trigonal ordered PtSSe0.5Te0.5 (space group P3m1, #156) | HSE06 hybrid DFT | computed bandgap energy 0.00 eV
orthorhombic NbNiSi4 (space group F222, #22), at 2 GPa | DFT (PBE) | electronic DOS in a window of about ±0.2 eV centered on the Fermi energy 0.696 states/eV per atom
monoclinic Ge5Si9 (space group Cm, #8), +2.4% shear strain between [001] and [010] | GFN1-xTB (tight binding) (remark: doubtful: the gap is so narrow that the bands may be inverted) | electron effective mass 0.33 m0
tetragonal TiHfCN (space group P4/mmm, #123), -0.8% biaxial strain in the (100) plane | r2SCAN meta-GGA | V/N 10.9 A^3/atom
orthorhombic Cu12Sn3Sb (space group Pmm2, #25), +1.5% biaxial strain in the (001) plane, other dimensions held | r2SCAN meta-GGA | computed bandgap energy 0.00 eV
tetragonal TiNbO4 (space group I-4m2, #119) | r2SCAN meta-GGA (remark: doubtful: it includes the strain energy of another functional's geometry) | ΔHf -3.02 eV atom⁻¹
LiNbS3 (space group R3c) | r2SCAN meta-GGA | cell parameter a 6.299 Å | unit cell dimension c 17.05 Å | crystallographic density Dx 3.334 g/cm^3 | average nearest-neighbor distance 2.349 Å | minimum distance from Nb to its nearest neighbors 2.303 Å | longest Nb–neighbour distance in the first coordination sphere 2.303 Å
orthorhombic Ag5PS4I2 (space group Amm2, #38), +2% biaxial strain in the (001) plane | PET-OMat-S (machine-learned potential) (remark: without LO-TO splitting) | highest optical phonon frequency at Γ 476 cm^-1
orthorhombic TiSnO4 (space group Pnc2, #30) | r2SCAN0 | computed bandgap energy 5.71 eV
monoclinic ordered Ta0.5Nb0.5P (space group Cm, #8) | PET-MAD-S 1.6 (machine-learned potential) | bulk modulus 170 GPa
InGaSSe, sheet, +0.5% biaxial strain in its plane | MS2 | computed bandgap energy 1.71 eV
LiBeAs (space group P4/nmm), +0.75% biaxial strain in the (110) plane | SevenNet-0 (machine-learned potential) (remark: without LO-TO splitting) | highest optical phonon frequency at Γ 473 cm^-1
hexagonal Hf3Co3Ge2Si (space group P-6, #174) | DFT (PBEsol) | crystallographic density Dx 11.30 g/cm^3 | average nearest-neighbor distance 2.490 Å | cell parameter a 6.262 Å | unit cell dimension c 3.832 Å | mean distance d_avg of the 15 nearest atoms from the Hf site 2.932 Å
Ti3Co3PbSi2 (space group P-62m) | MACE-MPA-0 (machine-learned potential) | bulk modulus 133 GPa
tetragonal LiLaMo2O8 (space group I-4, #82) | DFT (PBEsol) (remark: doubtful) | electron effective mass 2.28 m0
tetragonal SbAlP2 (space group P-4m2, #115) | DFT (PBE) | V/N 25.3 A^3/atom